Computed values

Formula  Case  Theory  Minimum adsorbate–surface N–Mo distance [angstrom]  Intramolecular N–N bond length of the adsorbed species [angstrom]
N2 adsorbed on Mo(110) precovered with 1.1 PhMe per nm²  1.75 nm² cell  rev-vdW-DF2  2.07  1.32